First-principles data

According to r2SCAN+rVV10, La₄InSb₂ [I-42d] has a maximum ρλ over the transport axes of 47.7 ×10⁻¹⁶ Ω m² and a degree of spin polarization of the current of 45 %.
According to r²SCAN, Mg₂Pd₈Sb [Immm] has a maximum ρλ over the transport axes of 20.2 ×10⁻¹⁶ Ω m².